Formula  System  Functional  Remark  Quadrupole coupling C_Q of ⁶⁷Zn [MHz]
amorphous InGaZnO4 of low density (4.75 g/cm³)  Zn atom (bonded to 4 O at 1.89 to 2.08 Å), defect-free, quenched sample 3  r2SCAN with semicore states  such values missed their lab check; a learned potential made the glass; the sign means little, as η is near 1  -21.9